DFT results

compound & symmetry & case & theory & remark & result \\
\hline
YO & Fm-3m & - & HSE06 hybrid DFT & - & mean density of states in a window of roughly ±0.2 eV centred on E$_{F}$ 0.338 states/eV per atom; ⟨v$_{F}$⟩ 10.19 10⁵ m/s \\
YFeNi$_{4}$ & #216 & - & RPA@PBEsol & doubtful: it includes the strain energy of another functional's geometry & formation energy per atom -0.2 eV atom⁻¹ \\
IrRh$_{5}$Al$_{8}$ & #10 & - & DFT (PBEsol) & - & volume per atom 15 Å³ per atom \\
CoGaAl$_{2}$ & #63 & ε$_{biax}$ = -2% in the (010) plane & r2SCAN+rVV10 & - & mean density of states in a window of roughly ±0.2 eV centred on E$_{F}$ 0.323 states/eV per atom; strain energy per atom 7.178 meV per atom; average in-plane stress (tensile positive) -4.411 GPa \\